Al(CH3CH(CH2)CH3)3F* → Al(CH3CH(CH2)CH3)3* + F* on the Al-terminated γ-TiAl(110) surface | harmonic transition-state theory on RPBE//rev-vdW-DF2 (remark: only an estimate, as no saddle converged) | log10 of the forward rate constant in s⁻¹ at 200 °C: 1.4 | log10 of the forward rate constant in s⁻¹ at 300 °C: 3.4 | log10 of the forward rate constant in s⁻¹ at 400 °C: 4.8 | 300 °C reverse rate constant per site at unit coverages, log10(k/s⁻¹): 11.4
gas-phase encounter complex of MoO2Br2 and SiH(NH2)3 leading to MoH(O)2Br and SiBr(NH2)3, singlet; second reactant: a molecular model of a hydride on nitride; surface modeled: silicon nitride | ωB97M-V//ωB97X-D3(BJ) (remark: not checked against measurements) | H_rel (298 K, separated reactants as zero): -66.2 kJ mol⁻¹
V_O in amorphous In-Ga-Zn-O (In:Ga:Zn = 5:1:6 at. ratio), independent structural model 7 with 162 atoms | r2SCAN + transition-state theory (remark: a learned potential made the glass; not checked against measurements; corrected for the glass's own relaxation) | log10 of the defect diffusion coefficient in cm²/s for charge state +2 at 100 °C: -17.2 | log10 of the defect diffusion coefficient in cm²/s for charge state +2 at 200 °C: -13.8 | log10 of the defect diffusion coefficient in cm²/s for charge state +2 at 300 °C: -11.7 | log10 of the defect diffusion coefficient in cm²/s for charge state +2 at 400 °C: -10.3
aqueous conversion of [Fe(C3H4N2)(OH)(H2O)4]²⁺ (octahedral, sextet, ligand bound by 1 ring N, protonated at ring N) to [Fe(C3H4N2)(OH)(H2O)3]²⁺ (trigonal bipyramidal, sextet, ligand bound by 1 ring N, protonated at ring N), balanced by liquid water; ligand, in any protonation state: imidazole | r2SCAN-D4/SMD//B3LYP-D4 with no outer waters (remark: not checked against measurements) | standard ΔG at 25 °C: 23.9 kJ mol⁻¹